DFT results

CaSb$_{2}$O$_{4}$ (No. 12), 2D sheet, 1 monolayer
functional: r2SCAN+rVV10
cleavage energy: 0.31 J/m2

SnPb$_{5}$S$_{6}$ (No. 12), (010) face, slab thickness = 12.5 Å
functional: DFT-r2SCAN
electron affinity: 3.11 eV

CoFe$_{4}$Mn$_{4}$ (No. 139)
functional: DFT-PBEsol
density of states within about 0.4 eV of the Fermi level: 1.244 states/eV per atom
spin polarisation near the Fermi level: 25.95 %
largest spin moment on one atom: 2.011 μB

GaAuTe$_{3}$ (No. 2), (010) face, slab thickness = 12.8 Å
functional: DFT (LDA)
ionization energy: 4.67 eV